Computed values

| crystal | symmetry | system | method | remark | result |
|---|---|---|---|---|---|
| rock-salt ScSe | Fm-3m | dilute Ba solute | r2SCAN | it replaces Sc | heat of solution at saturation 1.62 eV; change of volume 27.5 Å³ per solute atom |
| CrB-type nickel monoboride | - | Zn at infinite dilution | r2SCAN | it replaces Ni | heat of solution at saturation 1.95 eV; change of volume 3.8 Å³ per solute atom |
| Nb3Cr3N | Fd-3m | dilute O solute on N's site | r2SCAN | - | heat of solution at saturation 0.19 eV; change of volume 0.8 Å³ per solute atom |
| δ-AuSn | No. 194 | Fe at infinite dilution | r2SCAN | it replaces Au | heat of solution at saturation 0.57 eV; change of volume -9.3 Å³ per solute atom; solute moment 2.8 μB |
| TiVN2 | P4/mmm | dilute Al solute | r2SCAN | it replaces V | heat of solution at saturation 0.59 eV; change of volume -1.1 Å³ per solute atom |
| D024 TiPd$_3$ | No. 194 | Si at infinite dilution | r2SCAN | it replaces Ti | heat of solution at saturation 0.91 eV; change of volume -2.4 Å³ per solute atom |
| trigonal HfAl$_4$C$_4$ | No. 164 | Cu at infinite dilution | r2SCAN | it replaces C | heat of solution at saturation 2.22 eV; change of volume 7.5 Å³ per solute atom |
| orthorhombic Ru$_7$IrO$_{16}$ | No. 71 | dilute substitutional nitrogen impurity at the oxygen site | r2SCAN | - | heat of solution at saturation 0.97 eV; change of volume 0.2 Å³ per solute atom |
| trigonal molybdenum hemicarbide | No. 162 | Sn at infinite dilution | r2SCAN | it replaces Mo | heat of solution at saturation 2.86 eV; change of volume 5.0 Å³ per solute atom |
| η-Ta2N3 | Pnma | dilute Mn solute | r2SCAN | it replaces Ta | heat of solution at saturation 1.47 eV; change of volume -1.3 Å³ per solute atom; solute moment 2.8 μB |
| MnP-type nickel monosilicide | No. 62 | Sr at infinite dilution | r2SCAN | it replaces Si | heat of solution at saturation 3.97 eV; change of volume 17.1 Å³ per solute atom |
| B2 ruthenium monosilicide | - | Mn at infinite dilution | r2SCAN | it replaces Si | heat of solution at saturation -0.17 eV; change of volume 1.4 Å³ per solute atom; solute moment 3.8 μB |
| A15 V3Ge | Pm-3n | dilute B solute on Ge's site | r2SCAN | - | heat of solution at saturation 1.78 eV; change of volume -8.0 Å³ per solute atom |
| Ta4AlC3 | P63/mmc | dilute As solute | r2SCAN | it replaces Al | heat of solution at saturation 2.03 eV; change of volume -1.2 Å³ per solute atom |
| cubic Re$_3$As$_7$ | No. 229 | Mo at infinite dilution | r2SCAN | it replaces Re | heat of solution at saturation -0.72 eV; change of volume 0.0 Å³ per solute atom |
| trigonal Hf$_6$CO | No. 163 | Zn at infinite dilution | r2SCAN | it replaces Hf | heat of solution at saturation 2.22 eV; change of volume -4.4 Å³ per solute atom |
| orthorhombic TiBi$_2$ | No. 70 | La at infinite dilution | r2SCAN | it replaces Ti | heat of solution at saturation 2.08 eV; change of volume 30.6 Å³ per solute atom |
| lautite (CuAsS) | Pnma | dilute Si solute | r2SCAN | it replaces As | heat of solution at saturation 1.19 eV; change of volume -4.6 Å³ per solute atom |
| tetragonal niobium monophosphide | No. 109 | Mn at infinite dilution | r2SCAN | it replaces Nb | heat of solution at saturation 1.12 eV; change of volume -1.9 Å³ per solute atom; solute moment 3.3 μB |
| hexagonal Nb$_3$Te$_4$ | No. 176 | Cu at infinite dilution | r²SCAN+rVV10 | it replaces Nb | heat of solution at saturation 0.79 eV; change of volume 6.5 Å³ per solute atom |
| cubic mercuric telluride | No. 216 | Sb at infinite dilution | r²SCAN+rVV10 | - | heat of solution at saturation 0.59 eV |
| β-brass (CuZn) | No. 221 | Te at infinite dilution | r2SCAN | it replaces Zn | heat of solution at saturation 2.80 eV; change of volume 13.9 Å³ per solute atom |
| tetragonal Ba$_2$Nb$_5$O$_9$ | No. 123 | Co at infinite dilution | r2SCAN | it replaces Nb | heat of solution at saturation 1.41 eV; change of volume -6.7 Å³ per solute atom; solute moment 1.7 μB |
| tetragonal SrCo$_2$Ge$_2$ | No. 139 | Cr at infinite dilution | r2SCAN | it replaces Co | heat of solution at saturation 0.52 eV; change of volume 3.7 Å³ per solute atom; solute moment 3.0 μB |